Computed values

We ran r2SCAN+rVV10 on a free-standing (-111) slab of monoclinic (P21/c) Hf0.5Zr0.5O2 with 6 cation layers (Hf–Zr alternating planes, no adsorbates, 1 Ba_Hf + 1 V_O / 44 Å², dopants in cation layer 2 counted from the surface) (remark: not checked against measurements) and found that its mean change on doping in the bond vectors of cation layer 1 (counted from the face near the dopants) is 0.76 Å, its mean change on doping in the bond vectors of cation layer 2 (counted from the face near the dopants) is 0.83 Å, its mean change on doping in the bond vectors of cation layer 3 (counted from the face near the dopants) is 0.21 Å, its mean change on doping in the bond vectors of cation layer 4 (counted from the face near the dopants) is 0.05 Å, its mean change on doping in the bond vectors of cation layer 5 (counted from the face near the dopants) is 0.02 Å and its mean change on doping in the bond vectors of cation layer 6 (counted from the face near the dopants) is 0.01 Å.